crystal & symmetry & case & theory & remark & substitutional energy [eV] \\
\hline
MoN & P63/mmc & Ag substituting for Mo (site 2 of 2), 1 in 16 & MACE-MPA-0 (machine-learned potential) & - & 4.2 \\
tetragonal Zr4RhGe & #97 & Hf_Zr, on 1 of 16 sublattice sites & HSE06 & - & 0.1 \\
monoclinic CuSi2P3 & #9 & As_P (site 2 of 3), on 1 of 18 sublattice sites & LDA & doubtful: it includes the strain energy of another functional's geometry & 0.4 \\
Mg4Au2Ag3 & P-3m1 & Pd substituting for Ag (14-fold site), 1 in 12 & PBEsol & - & -0.6 \\
Zr5SnSb2 & C2/c & Zn substituting for Sn, 1 in 4 & MACE-MPA-0 (machine-learned potential) & - & 0.3 \\
monoclinic Cs2AcYS4 & #10 & As_S (next to 2 Ac and 1 Y), on 1 of 16 sublattice sites & PBEsol & - & 3.3 \\
tetragonal FeCo2InN & #123 & O_N, on 1 of 6 sublattice sites & PBEsol & - & -0.3 \\
Ti2Ir6B & Fm-3m & Nb substituting for Ti, 1 in 8 & MACE-MPA-0 (machine-learned potential) & - & 0.8 \\